Calculated properties

PBE0-D3(BJ)/SMD//B3LYP-D4 with no outer waters and a literature proton hydration energy run on aqueous [Cu(C6H5O)(H2O)5]⁺ + e⁻ → [Cu(C6H5O)(H2O)] + 4 H2O, ligand, in any protonation state: phenolate (remark: the same calculation in ωB97M-V/SMD missed its lab check; the method's mean absolute error on like measurements is 0.38 V) finished: E°_red (vs. SHE) = 0.48 V
r2SCAN with a full core hole run on non-crystalline Ga-Zn oxide of metal composition Ga:Zn = 1:5, O atom (of a hydroxyl; neighbours Zn at 1.97 Å (which has 4 O), Zn at 2.04 Å (4 O), Zn at 2.12 Å (5 O); H at 0.987 Å; 0.99 Å from the defect) at interstitial H (charge +1; as a hydroxyl; nearest metals Zn at 2.4 Å, Zn at 2.4 Å, Zn at 2.5 Å, Zn at 2.5 Å and Zn at 2.7 Å), smeared by 1 eV, energy axis anchored to the peak position measured for ZnO (remark: not checked against measurements; a learned potential made the glass) finished: oxygen K-shell absorption cross-section σ at the spectrum's only peak = 1.41 Mb
PBEsol on HSE06 geometries run on wurtzite gallium mononitride [P6_3mc], Li dopant on a Ga site adjacent to a Ca dopant on a Ga site, charge -2, spin 1/2, about Cs symmetry, nucleus: N with 3 Ga at 1.88 to 1.89 Å and 1 Li at 2.00 Å, 3.11 Å from the atom with the most spin, mean of 2 alike finished: isotropic part of the nitrogen-14 hyperfine tensor = 3.46 MHz, dipolar hyperfine coupling T of ¹⁴N (A∥ = A_iso + 2T) = 2.68 MHz, C_Q(¹⁴N) = -1.82 MHz, Voronoi atomic spin population ρ = 0.054 electrons
DFT-HSE06 run on zinc-blende gallium monoarsenide [F-43m], vacancy on the As sublattice adjacent to a N dopant on an As site, spin-polarized, total moment 1 μB at charge state 0 and 0 μB at charge state -1, not the lowest-energy structure but a metastable one at charge state 0 (remark: one charge is never the lowest (negative U); from an extrapolated curve; such values missed their lab check) finished: reorganisation energy λ for q = 0, starting at the q = -1 equilibrium geometry = 0.55 eV
rev-vdW-DF2 on r2SCAN+rVV10 geometries run on SiO2 glass of ordinary density modelled by the bond-switching method, reaction Si-O + HBr → Si-Br + H-O of one molecule with one Si-O bond, single 1.64 Å bond picked for low TS energy, attacked Si 4-fold coordinated by O, leaving O 2-fold coordinated by Si, bond angle at that O 113° (remark: barely checked against measurements; the glass is a bond-switching model; probably about 0.2 eV too low, to judge by coupled cluster on molecules; the highest of 2 saddles) finished: ΔE‡ (relative to the separated gas molecule and glass) = 0.62 eV, E_TS − E(lowest state of the molecule beside the bond) = 0.80 eV
r2SCAN on HSE06 geometries run on rutile tin(IV) oxide [P4_2/mnm], Zn dopant on a Sn site, charge +1, spin 3/2, about Cs symmetry, nucleus: O with 2 Sn at 2.18 to 2.19 Å and 1 Zn at 2.28 Å, 2.88 Å from the atom with the most spin (remark: a lower, rearranged state exists; in a test radical the isotropic part was over 25% off the all-electron value) finished: ¹⁷O isotropic hyperfine coupling constant = -32.4 MHz, anisotropic ¹⁷O hyperfine coupling constant b (A∥ = a + 2b) = -38.3 MHz
rev-vdW-DF2 run on Al(CH3CH(CH2)CH3)F/NiAl(100) (Al termination) (remark: this method missed its lab check) finished: ΔE_form (ref. Al(s), CH4(g), HF(g), H2(g)) = -0.51 eV
rev-vdW-DF2//r2SCAN+rVV10 run on amorphous Al2O3 with 0.9 oxygen atoms per nm² of its clean surface exchanged for bromine at 2 Br per O, surface area of 1.11 nm² per cell (remark: a rebuilt layer, which a real surface needn't reach; one patch of a glass that a learned potential made) finished: E_vac(modified) − E_vac(unmodified), each relative to the potential deep in the slab = 0.58 eV
DFT-r2SCAN run on H-modified Mo(110) (14.3 H nm⁻² added to the bare surface), recoil ejection of Mo from the surface, out-of-plane outward kick to Mo, surface bonds 10 Mo-Mo and 3 Mo-H, 1.08 Å below the highest atom, 0.84 nm² cell, T 0 K finished: average Mo-Mo bond length to the surface before the kick = 2.87 Å, pre-kick mean Mo-H bond length to the surface = 1.98 Å, Bader partial charge on the recoil molybdenum atom before it is kicked = 0.36 e, mean partial charge from Bader analysis on the hydrogen attached to it before momentum transfer = -0.41 e, mean partial charge from Bader analysis on the molybdenum attached to it before momentum transfer = 0.24 e
r2SCAN with semicore states run on amorphous In-Ga-Zn oxide (In:Ga:Zn = 10:1:1), O atom (bonded to 2 In and 1 Ga at 1.93 to 2.13 Å), defect-free, quenched sample 5 (remark: such values missed their lab check; a learned potential made the glass) finished: ¹⁷O QCC (C_Q) = -4.17 MHz
RPBE//rev-vdW-DF2 run on elementary step CH2CHC* → CHCHC* + H* on the Al/Cu-terminated η2-CuAl(001) surface, with cell axes ordered b < c < a finished: activation energy from the adsorbed reactant = 1.48 eV
binary-encounter-Bethe (BEB) theory on G0W0 levels//ωB97X-D3(BJ) run on gaseous GaH2I, name: dihydridoiodogallium (remark: this method missed its lab check) finished: maximum total ionisation cross section by electron impact = 9.58 Å²